Ti3Se4 (P63/m), Ga_Ti defect, 16.7% Ga; r2SCAN+SOC; density of states within about 0.4 eV of the Fermi level: 0.609 states/eV per atom